Calculated properties

| Formula | Space group | Case | Method | Remark | Refractive index | Refractive index anisotropy (Δn) | experimental value |
|---|---|---|---|---|---|---|---|
| rock-salt cadmium oxide | - | - | B3LYP | of the electrons alone, at long wavelengths | 2.32 | 0.000 | refractive index 2.55 (at 589 nm) |
| BiClCu₃O₈Se₂ | Pmmn | on the r2SCAN+D3 structure | DFT-HSE06 | on the structure from r²SCAN+D3, of the electrons alone, at long wavelengths | 1.99 | 0.0907 | - |
| tetragonal BaO2 | I4/mmm | - | RPBE | of the electrons alone, at long wavelengths | 1.85 | 0.0123 | refractive index 1.85 (at 589 nm, greatest principal value) |
| indium(I) bromide | Cmcm | - | RPBE | it relaxed far from the starting structure; of the electrons alone, at long wavelengths | 1.89 | 0.377 | - |
| Bi4Ge3O12 | I-43d | - | DFT-PBEsol | of the electrons alone, at long wavelengths | 2.16 | 0.000 | refractive index 2.15 (mean index) |
| cubic sodium chlorate | - | - | HSE06+D3 | of the electrons alone, at long wavelengths | 1.50 | 0.000 | refractive index 1.5151 (G0_3, at 589 nm) |
| trirutile nickel tantalate | - | on the r2SCAN+D3 structure | DFT-HSE06 | on the structure from r²SCAN+D3, of the electrons alone, at long wavelengths | 2.20 | 0.100 | - |
| SrGa2S4 | Fddd | - | HSE06+D3 | of the electrons alone, at long wavelengths | 2.20 | 0.205 | - |
| InI | Cmcm | on the r2SCAN+rVV10 structure | r²SCAN+rVV10 with independent particles and HSE06's gap | at long wavelengths | 2.99 | 0.239 | - |
| LiNb3O8 | P21/c | - | HSEsol | of the electrons alone, at long wavelengths | 2.20 | 0.0898 | - |
| zinc-blende copper(I) chloride | F-43m | - | B3LYP | of the electrons alone, at long wavelengths | 1.89 | 0.000 | refractive index 2 (zincblende, single crystal) |
| barite-type potassium perchlorate | - | - | r²SCAN0 | of the electrons alone, at long wavelengths | 1.45 | 0.00310 | refractive index 1.4737 (orthorhombic, at 589 nm, single value) |